Computed values

DFT (r2SCAN) gives trigonal Al3 Pt2 Y1 (space group No. 164) (remark: doubtful) a D(E) averaged from about 0.4 eV below to about 0.4 eV above EF of 0.354 states/eV per atom.
hybrid DFT (HSE06) predicts that the (010) surface of NbMo5 (space group C2/m) (4.5 Å film) (remark: doubtful: it includes the strain energy of another functional's geometry) has a γ_surf of 3.06 J/m².